r²SCAN run on Zr₃Au₅ (space group P4/mmm) finished: magnetization = 0.026 T, spin polarization ratio at the Fermi level = 4 %